{"formula": "BaHfSi3O9", "sg": "P-6c2", "case": "+1.6% biaxial strain in the (0001) plane", "xc": "mBJ", "theoretical smallest valence-to-conduction band gap at the same k-point [eV]": 7.060}
{"formula": "orthorhombic Mg₂O₃Zn", "sg": "Pmmm", "xc": "GW (G0W0@PBE)", "theoretical smallest valence-to-conduction band gap at the same k-point [eV]": 4.601}
{"formula": "α-Ga2O3", "sg": "R-3c", "case": "+2% biaxial strain in the (0001) plane, other dimensions held", "xc": "PBE", "theoretical smallest valence-to-conduction band gap at the same k-point [eV]": 2.532, "experiment": "unstrained Ga2O3 (α (corundum), R-3c): smallest direct gap = 5.3 eV"}
{"formula": "orthorhombic Cd₃Pb₂S₄Se", "sg": "Imm2", "xc": "PBEsol", "theoretical smallest valence-to-conduction band gap at the same k-point [eV]": 1.092}